Computed values

[r²SCAN] Hf3Re2Si3C (P63/mcm): calculated Eg = 0.00 eV
[r²SCAN+D4] Bi3LiO6 (P21/c): magnetization M = 0.00 Bohr magnetons per atom
[HSE06] NaLiP2O6 (C2): mean atomic volume = 13.9 Å³/atom
[PBE] Ga2Pd7 (C2/m): shear modulus μ = 31 GPa, elastic modulus (E) = 88 GPa
[r²SCAN] TaZr2UN4 (P3m1): crystallographic density Dx = 11.13 g/cc, energy above the convex hull of competing phases = 75 meV/atom, atomization energy per atom = 7.14 eV atom⁻¹, total DOS at the Fermi energy = 0.33 per eV per atom
[r²SCAN+rVV10] CdI2-type FeI2: ΔHf = -0.30 eV atom⁻¹ [measured: formation enthalpy = -104.6 kJ/mol (C6, 298 K)]
[r²SCAN+U] GaFeMnO4 (Imma): mean atomic volume = 10.9 Å³/atom
[r²SCAN] CrTl2F6 (P-3m1): mean atomic volume = 15.7 Å³/atom
[HSE06] Na2As2Se3S (P1): calculated Eg = 1.78 eV
[r²SCAN] Ru8Ca4B7 (Pm): mean atomic volume = 13.7 Å³/atom
[r²SCAN] SrCm2HfO6 (P21): mean atomic volume = 14.7 Å³/atom
[r²SCAN] NbMg2N3 (Cmcm): calculated min. direct gap = 2.08 eV
[PBE] HB2O2 (Fdd2): calculated Eg = 4.42 eV
[HSE06] WZnN2 (P63/mmc): calculated min. direct gap = 2.39 eV
[r²SCAN+U] TiKO2 (R-3m): maximum local magnetic moment = 0.68 Bohr magnetons, spontaneous magnetization = 0.00 T, magnetic energy difference ΔE = E_other − EFM (lowest-energy other order) = -18 meV per magnetic atom
[r²SCAN] VTl3O4 (Pmn21): magnetization M = 0.00 Bohr magnetons per atom
[r²SCAN+rVV10] AlInBr4 (I41/a): magnetization M = 0.00 Bohr magnetons per atom
[r²SCAN+D4] NbAlBr8 (Cmcm): calculated min. direct gap = 1.81 eV
[QSGW] AlRbSiS4 (I-4): lowest direct quasiparticle bandgap at the QSGW level = 6.84 eV
[r²SCAN] CrMnNaCl6 (R3): crystallographic density Dx = 2.79 g/cc, energy above the convex hull of competing phases = 76 meV/atom, atomization energy per atom = 3.34 eV atom⁻¹
[r²SCAN] VO2 (Pnma) (remark: the magnetic order is undecided): maximum local magnetic moment = 0.88 Bohr magnetons, spontaneous magnetization = 0.35 T, magnitude of the spin polarization at the Fermi level = 100 %
[r²SCAN] Sn2Ba3Li3As (P-6m2), no spin: mean atomic volume = 30.6 Å³/atom
[PBE, from the elastic constants] Co4ThP3 (P4/mmm): vL (polycrystal) = 5.53 km/s, polycrystalline shear wave velocity vs = 2.81 km/s, Debye temperature θD calculated from elastic constants = 385 K
[r²SCAN] MoN (Pm-3m): B0 = 334 GPa [measured: MoN (δ, hexagonal): bulk modulus = 345 GPa]
[r²SCAN+U] Co2AsO3Cl (Ama2): maximum altermagnetic spin splitting = 0.16 eV, mean altermagnetic spin-splitting energy ⟨ΔE⟩ = 0.032 eV, energy of the lowest non-altermagnetic order relative to the lowest altermagnetic order = 12.4 meV per magnetic atom
[r²SCAN] GaVO4 (I-4): crystallographic density Dx = 2.63 g/cc, atomization energy per atom = 5.44 eV atom⁻¹
[PBE] MnCr2B2 (P4/mbm): mean atomic volume = 8.9 Å³/atom
[r²SCAN+rVV10] AgRhF6 (P-1): mean atomic volume = 12.9 Å³/atom
[r²SCAN] Ir3Zr2GdSb3 (Imm2): crystallographic density Dx = 10.75 g/cc, energy above the convex hull of competing phases = 48 meV/atom, atomization energy per atom = 5.95 eV atom⁻¹, total DOS at the Fermi energy = 0.64 per eV per atom
[r²SCAN] CoS2 (Pa-3): ΔHf = -0.46 eV atom⁻¹ [measured: formation enthalpy = -153.13 kJ/mol (298 K)]
[PBE] CH3B3O3 (C2): mean atomic volume = 16.5 Å³/atom
[r²SCAN] LiAgPb2F6 (P21/c): magnetization M = 0.00 Bohr magnetons per atom